First-principles data

r2SCAN gives CaSnS2 [P4/mmm] (-1.5% biaxial strain in the (001) plane) an elastic strain energy of 5.372 meV per atom and an average in-plane normal stress (+ tensile, − compressive) of -2.508 GPa.
HSE06 gives K₂TiBr₄Cl₂ [I4/mmm] a calculated energy gap of 2.54 eV.
rVV10+SOC predicts that Sr₂CuZn [R3m] (on the lattice of Ba2CuZn) has a density of electronic states g(E) within roughly 0.2 eV on either side of the Fermi level of 0.683 states/eV per atom.
PBEsol0 gives MgZn₃S₃Se [Amm2] (-2% biaxial strain in the (001) plane) a calculated energy gap of 3.67 eV.
r2SCAN predicts that Ni₂Ir [P6̄m2] has a magnetic moment of 0.78 μB per atom.
BEEF-vdW gives Sr2AgGa [Amm2] (remark: doubtful: it relaxed to a cell whose proportions differ from the given one's by over 8%) a density of electronic states g(E) within roughly 0.2 eV on either side of the Fermi level of 0.871 states/eV per atom and an average Fermi velocity of 3.611 10⁵ m/s.
TM predicts that Y4InAl [P-6m2] has a density of electronic states g(E) within roughly 0.2 eV on either side of the Fermi level of 1.327 states/eV per atom.
Stillinger-Weber (force field) gives Cd5SSe4 [I-4] a compression modulus of 55 GPa.
PBEsol predicts that NaAlS₂ [P4̄m2] has a wavenumber of the lowest-lying optical phonon at the Brillouin zone centre (negative if imaginary) of 98.53 cm-1, an average ε_∞ of 3.998, a n_avg (long-wavelength limit, mean over directions) of 2.000 and an extraordinary minus ordinary refractive index of -0.158.
HSE06 gives B₃PAsSb [P3m1] (-0.75% biaxial strain in the (0001) plane) a calculated energy gap of 1.02 eV.
r2SCAN+D3(BJ) predicts that CaSiPAs [I2₁2₁2₁] has a reciprocal of the direction-averaged inverse hole effective mass of 0.361 m_0.
r2SCAN gives AlB4N5 [R3m] (-1% biaxial strain in the (0001) plane) a unit-cell edge length a of 2.645 Å, a unit cell dimension c of 32.93 Å, a ρ_calc of 3.502 g/cm^3, an average nearest-neighbour interatomic distance of 1.568 Å, a shortest bond length from Al to its first coordination sphere of 1.730 Å and a first-shell Al bond distance (max.) of 1.883 Å.
HISS gives NiAs-type NbS (remark: without LO-TO splitting) a maximum zone-center phonon frequency (no LO-TO splitting) of 399 cm-1.
HSE06 predicts that Sr₂GeTe₂F₂ [P4̄m2] has a ρ_calc of 4.881 g/cm^3, an average nearest-neighbour interatomic distance of 2.680 Å, a unit-cell edge length a of 4.254 Å, a unit cell dimension c of 10.17 Å and a mean Sr-site bond distance (CN = 4) of 2.515 Å.
HSE06 gives BaIrRhO6 [P312] (+0.5% uniaxial strain along [0001]) (remark: doubtful) a calculated energy gap of 0.48 eV.
PBEsol gives Rb₂Ra₂S₂O [Cm] a ΔE_f of -1.57 eV per atom.
RPA@r2SCAN gives Ti4Al3 [P6/mmm] a ΔE_f of -0.35 eV per atom.
PBEsol predicts that wurtzite ZnO [P6₃mc] has a Tr(κ_L)/3 at room temperature of 47.98 W/(m·K), a lattice thermal conductivity perpendicular to the c axis at room temperature of 46.34 W/(m·K), a c-axis κ_lat at room temperature of 51.23 W/(m·K) and an average lattice thermal conductivity of the isotopically pure crystal at room temperature of 53.07 W/(m·K). Experimentally, it has a thermal conductivity of 60 W/(m K) (wurtzite, 300 K), a thermal conductivity of 60 W/(m K) (wurtzite, in the basal plane) and a thermal conductivity of 54 W/(m K) (single crystal, along c, 300 K).
HSE06+D3 gives SrOBr [C2/m] a mean Sr-site bond distance (CN = 4) of 2.592 Å.
HLE16 gives Y₄C₃ [I4̄3d] an electron effective mass m* of 0.27 m_0.
PBEsol predicts that HfTiAg [P4/nmm] has a wavenumber of the lowest-lying optical phonon at the Brillouin zone centre (negative if imaginary) of 70.98 cm-1.
SevenNet-0 (machine-learned potential) gives KRbGa₂Te₄ [I422] a G_H of 5.92 GPa, a Hill Young's modulus E_H of 15.63 GPa, a max. Γ phonon freq. (computed cell) of 199.4 cm-1, an enthalpy of mixing ΔH_mix from the I4/mcm end members RbGaTe₂ and KGaTe₂ of 1.602 meV per atom, a polycrystalline Poisson's ratio ν (Hill average) of 0.319 and a longitudinal wave velocity of the polycrystalline aggregate of 2.193 km s⁻¹.
PBEsol+U gives YPdSn [P6̄2m] (on the lattice of LaPdSn) a density of electronic states g(E) within roughly 0.2 eV on either side of the Fermi level of 0.430 states/eV per atom.
BEEF-vdW predicts that LaOs₂Si₂ [I4/mmm] has a density of electronic states g(E) within roughly 0.2 eV on either side of the Fermi level of 0.522 states/eV per atom.